Calculations on a shorted capacitor of tetragonal (P4mm) PbTiO3 (001) between Rh(001) electrodes (16 cation planes thick, ending in TiO2 below and PbO above, fcc Rh strained to fit the film, abrupt single-domain model, polarized toward the top interface, at the interface that the polarization points toward) with r2SCAN+rVV10 (remark: not checked against measurements) yield a 2D density of Pb(film)···Rh(electrode) close contacts of 6.6 per nm², a minimum Pb(film)–Rh(electrode) interatomic distance d_min of 2.65 angstrom and an average Pb–Rh contact length (Pb in the film, Rh in the electrode) of 2.65 angstrom.